DFT results

Crystal & System & Method & Remark & Core-level Co 2p3/2 binding energy (from the Fermi level, calibrated to one measured line) [eV] \\
\hline
clean Co(0001) & surface Co atom (bonded to 9 Co, and to F of the adsorbate; 0.1 Å above the adsorbate-free surface's top heavy atom; one of 6 alike) beside intact adsorbed WF6, surface concentration Γ = 1.19 nm⁻² & r²SCAN ΔSCF on r²SCAN+rVV10 geometries & its lab check passed, but had no case like this; partly dissociated, with a bond stretched by over 18%; its calibration, in a metal, may not carry over; about the mean of a spin-split line & 778.31 \\